First-principles data

crystal; case; functional; remark; maximum Gibbs energy rise from the reactants or any minimum to a later transition state at 25 °C [kJ mol⁻¹]
Ge-Ge oxidation in Ge(SiH₃)₂(OH)-GeH₃ (SiGe model cluster) by H₂O₂(aq); 3 further explicit waters, etchant at 1 mol/L, an alternative to the lowest path found, multistep oxidation; PBE0-D3(BJ)/SMD//B3LYP-D4; "this method missed its lab check; ωB97M-V's barriers for Ge and SiGe are far above those from measured etch rates"; 146.6